Simulation summary

The complex formed by C on the B site and the B vacancy in zinc-blende boron nitride (charge -1, spin 1/2, about Cs symmetry, nucleus: B with 4 N at 1.52 to 1.59 Å, 1.52 Å from the atom with the most spin, mean of 2 alike) was studied in HSE06, where its quadrupole coupling eQVzz/h of ¹¹B equals 0.47 MHz, its field-gradient asymmetry η equals 0.73, its net spin on the atom (in its Voronoi cell) equals -0.005 electrons, its net s spin on the atom (in its PAW sphere) equals -0.004 electrons and its net p spin on the atom (in its PAW sphere) equals -0.012 electrons.